First-principles data

Calculations on the reaction NH2(surface) + 1/2 Cl2(g) → Cl(surface) + 1/2 N2(g) + H2(g) on (0001) surface of AlN, three quarters of its topmost aluminum atoms capped by NH2 and the remainder by NH3, after exchanging 3.0 NH2 per square nanometer for chlorine (1.00 nm² cell) with HSE06//r²SCAN+rVV10 (remark: not checked against measurements; the polar slab has an unscreened field) yield a mean ΔE_rxn from zero up to this coverage of -0.86 eV.

Calculations on the reaction B2H6(g) → BH3* + BH3(g) (dissociative adsorption; one BH3 stays on the Ga atom) at the two atoms of one dimer (bare Si and bare Ga) on otherwise hydrogen-terminated Si(001) 2x1 surface (2.36 nm² cell) with HSE06-D3(BJ)//r²SCAN+rVV10 (remark: r2SCAN+rVV10 missed its lab check on barriers; the products lie above the transition state; the saddle covers only part of the step) yield an activation energy with respect to the adsorbed reactant of 0.39 eV, an E_TS − E(separated reactants) of -0.05 eV and a ΔE‡_overall, largest rise from any state to a subsequent one, desorption step included of 0.87 eV.